We ran r2SCAN+rVV10, for the best-conducting or the mean polarisation on trigonal TiTl₂S₂ (space group P-3m1) and found that its energy ħω_pl of the lowest plasma resonance (highest-conductivity or mean polarisation) is 8.22 eV.
We ran r2SCAN, for the best-conducting or the mean polarisation on hexagonal Cu₃K₂S₃ (space group P6₃/mcm) and found that its energy ħω_pl of the lowest plasma resonance (highest-conductivity or mean polarisation) is 1.82 eV.